* AuBe5-type LuCu5, geometry optimized at the r²SCAN level: HSE06 resistivity–mean free path product, constant-λ approximation 12.1 ×10⁻¹⁶ Ω m²
* H-Si(111) surface with each top Si atom singly terminated, etch step (*Si)GeH(OH)2 + HCl(g) → *SiH + GeHCl(OH)2(g) (HCl breaking the last Ge-Si back bond), in-plane cell area of 1.15 nm²: r2SCAN+rVV10 Ge-Cl distance at the transition state (a bond that the reaction forms) 2.77 Å, Si-H distance at the transition state (a bond that the reaction forms) 1.75 Å, chlorine–hydrogen separation in the transition state for the bond that breaks 1.84 Å, germanium–silicon separation in the transition state for the bond that breaks 2.75 Å, lower bound on the wavenumber of the unstable (imaginary) mode at the TS 644 cm-1
* 6-cation-layer rutile (P42/mnm) TiO2(100) slab in vacuum, 2×2 slab, coverage of 5 H2O per 54 Å² on each face: r2SCAN+rVV10 (remark: this method missed its lab check) E_surf (mean of both faces, relative to the crystal and free H2O at 0 K) -0.47 J/m², ΔE_ads per H2O vs. the bare slab (exothermic if negative) -1.103 eV
* V_O + H near the interface of a-Al2O3 on a-InGaZnO4, 1.5 Å into the a-InGaZnO4 from interface 1: r2SCAN (remark: one site in one model; the carrier is trapped on other atoms nearby; not checked against measurements) energy required to remove the H atom to a free neutral atom at fixed defect charge +1 3.05 eV
* the reaction CH4* → CH3* + H* on Ru(0001) precovered with 5.9 I per nm², 1.02 nm² cell: rev-vdW-DF2 (remark: not checked against measurements) reaction energy at infinite separation of the adsorbed species 0.25 eV
* a shorted capacitor of wurtzite Al0.67Sc0.33N (0001) between Pt(111) electrodes, 8 cation planes thick, ordered alloy with zigzag chains of the rarer cation, fcc Pt strained to fit the film, abrupt single-domain model, with 1/3 N removed for each outermost cation at its top interface, polarized away from the top interface: r2SCAN+rVV10 (remark: the same calculation in HSE06 missed its lab check) electron Schottky barrier height with polarization pointing away from the interface 1.63 eV, φ_Bn at the interface where P points from the film into the electrode 2.23 eV, hole Schottky barrier height with polarization pointing away from the interface 1.73 eV, hole barrier height for polarization directed toward the interface 1.14 eV
* amorphous HfF4, reaction Hf* + 4 F* + Al(CH3)3(g) → Hf vacancy + HfF3(CH3)(g) + AlF(CH3)2(g) at a top Hf atom (originally bonded to 6 F), 1.39 nm² cell: rev-vdW-DF2//r2SCAN+rVV10 (remark: r2SCAN+rVV10 missed its lab check on which materials etch; one site of one small amorphous model) overall reaction energy per atom removed 2.33 eV
* decomposition of surface-bound CH3OH to surface-bound CH3O and H on Rh(111) with 3.0 coadsorbed CH2CHCH2 per nm², A = 1.01 nm²: harmonic transition-state theory on optB88-vdW//rev-vdW-DF2 (remark: the same calculation in rev-vdW-DF2 missed its lab check on clean surfaces' barriers; any barrier to entering the layer is left out) log10 of the unblocked reaction probability per gas-surface encounter at 300 °C (no blocking by the layer) -3.5
* HfCp(NMe2)3 adsorbed on hydroxylated rutile SnO2(110), with 4.7 terminal OH and 4.7 bridging OH per nm², adsorbed as the whole molecule, 0.78 per square nanometre: r2SCAN+rVV10 (remark: the gap nearly closes, so it's sensitive to the cell and method; at best metastable, as a reacted form is lower in r2SCAN+rVV10) net atoms-in-molecules (Bader) charge on the adsorbate 0.10 e, adsorption-induced change in vacuum level, ΔE_vac -0.54 eV
* the gas-phase reaction SeH(NHMe) → SeH2 + HN=CH2: PBE0-D3(BJ) (remark: not checked against measurements) enthalpy change of the reaction at 298 K 40.2 kJ mol⁻¹, entropy of reaction at 298 K and 1 bar 148 J/(mol K)
* bare monoclinic HfO2(-111), ordered monolayer of the sulfonic acid C6H6O3S (R-SO3H → RSO3* + H*, R = phenyl, H* on a surface anion): rev-vdW-DF2 (remark: this kind of calculation missed its lab check) surface density that minimises the energy per molecule, of the two values 2.29 and 4.58 2.29 molecules/nm²
* indium gallium zinc oxide (ZnInGaO4) (space group R3m), Ta at an interstitial site, dopant-favourable growth limit, μ_Ta − μ_Ta(elemental) = -3.48 eV: r2SCAN with HSE06 band edges (remark: a lower state may be missing; an unsure finite-size correction; not checked against measurements) charge-state +3 formation energy (E_F at the VB maximum) -2.32 eV